{"formula": "MgSb2S4", "sg": "Fd-3m", "xc": "r²SCAN", "B0 [GPa]": 62}